| Formula | System | Theory | Closest bonding distance of adsorbate C to surface Ru [angstrom] |
|---|---|---|---|
| phenol adsorbed on bare Ru(0001) | coverage 0.99 per nm², intact | rev-vdW-DF2 | 2.17 |